Calculated properties

Task: estimate the PBE+SOC result for zinc-blende ZnS (#216).
Answer: calculated smallest direct gap 2.120 eV
In experiments on ZnS (F-43m), the band gap is 3.6 eV (β, 0 K).